Computed values

Compound  Symmetry  Case  Theory  Result
Bi3O2Se3  I4/mmm  -  HSE06 with spin-orbit coupling  computed band-gap energy 0.4 eV
RbLaSe₄  P4/nbm  -  hybrid DFT (HSE06)  computed band-gap energy 1.6 eV
ScWTc2  Fm-3m  -  DFT (r2SCAN)  G-modulus 91 GPa; Young's modulus (Y) 240 GPa
Ba₂CuO₃  Immm  -  r²SCAN+U  G-modulus 41 GPa; Young's modulus (Y) 107 GPa
InP  -  -  HSE06 with spin-orbit coupling where it matters, at 300 K  hole density-of-states effective mass (HSE06) 0.89 mₑ
ZrBi  P6₃/mmc  (101̄2) facet  DFT (r2SCAN)  WF 4.1 eV
BaSrZrSnO₆  F4̄3m  -  PBE0  V/N 14 Å3/atom
Au₂Bi₃  P6₃/mmc  -  DFT (r2SCAN)  net spin moment 0.0 μ_B/atom